{"compound": "reduced-density amorphous InGaZnO4 (ρ = 5.53 g cm⁻³)", "system": "O atom (bonded to 1 In, 1 Ga and 1 Zn; 3.43 Å from the defect) at interstitial H (charge -1; as H on metal; nearest metals Zn at 1.7 Å, Zn at 1.7 Å, Ga at 3.3 Å, Zn at 3.5 Å and In at 3.7 Å)", "method": "r2SCAN", "remark": "such values missed their lab check; a learned potential made the glass; usually not the lowest form at this charge", "quadrupole coupling C_Q of ¹⁷O [MHz]": 4.79, "field-gradient asymmetry η": 0.57}